zinc-blende InSb (F-43m), interstitial Mo / DD-RSH-CAM (remark: a lower state may be missing; a further charge may be stable; this method missed its lab check) / highest stable defect charge state 1 e / lowest thermodynamically stable charge state 0.00 e
adsorbed Nb monomer on two Nb monolayers grown pseudomorphically on W(110) / transition-state theory on PBEsol with r2SCAN+rVV10's prefactor (remark: not checked against measurements; functionals disagree on its spin; the added element's arrangement is assumed) / jump rate per path along the easiest diffusion direction at 25 °C 3.8e+09 s⁻¹ / jump rate per path along the easiest diffusion direction at 100 °C 1.3e+10 s⁻¹ / jump rate per path along the easiest diffusion direction at 250 °C 5.2e+10 s⁻¹
CH2CHCHCH2(ads) → CH2CHCHCH(ads) + H(ads) on the Mo(110) surface / rev-vdW-DF2 (remark: this method missed its lab check) / barrier height from the adsorbed reactant to the transition state 0.60 eV / TS energy vs. gas-phase reactant -2.30 eV
layered hexagonal (held flat) Al0.75Sc0.25N with Ga on 16.7% of the cation sites, clamped to the wurtzite phase's (0001) plane at -2% biaxial strain, one quasi-random Al28Sc12Ga8N48 cell / r2SCAN+rVV10 / mean q_B(Al) 2.52 e / mean q_B(Ga) 1.70 e / mean q_B(Sc) 1.85 e / mean q_B(N) -2.21 e
a-SiO2 with a surface OH coverage of 4.1 per nm², reaction O-H* + MoCl5 → O-MoCl4* + HCl at a full inhibitor layer of (tert-butyl)(dimethylamino)dimethylsilane (bound by SiMe2(tBu)(NMe2) + H* → SiC6H15* + C2H7N; 2.1 per nm²), A = 1.45 nm², P = 10 Pa / transition-state theory on HSE06-D3(BJ)//r2SCAN+rVV10 (remark: not checked against measurements; one patch of a glass that a learned potential made; the slab has a lower form; with estimated vibrations) / Arrhenius parameter E_a for the rate constant from the adsorbed state at 400 °C 1.33 eV / log10 of the forward rate constant from the adsorbed state (s⁻¹) at 400 °C 1.4 / log k_b (base 10, backward reaction, s⁻¹) at 400 °C 8.2 / log10 of the probability of reaction per gas-surface collision at 400 °C -9.8
CF2O(ads) → CF2(ads) + O(ads) on the Ru(0001) surface / rev-vdW-DF2 (remark: not checked against measurements) / reaction energy with each species adsorbed separately -0.56 eV
gas-phase reaction SiBr(NMe2)3 → Si(NMe2)3 + Br / r2SCAN-D4//PBE0-D3(BJ) / bond-breaking enthalpy at 298 K 409.7 kJ/mol
self-trapped-hole peroxide center with net charge +2 in amorphous In-Ga mixed oxide ([In]:[Ga] = 1:2), on atoms no more than a few Å from an O site at the VB top that originally had 2.02 Å, 2.08 Å and 2.12 Å bonds to In / DD-PBE0 (remark: a learned potential made the glass; not checked against measurements, and a related check on crystals missed; a single hole may be bound too weakly; one site in one model) / effective two-electron correlation energy (U_eff) -1.02 eV